Q: What does WC give for Sc2YGaN4 (Pmmm) (on the lattice of Sc2InGaN4)?
A: The calculated minimum direct band gap is 0.387 eV.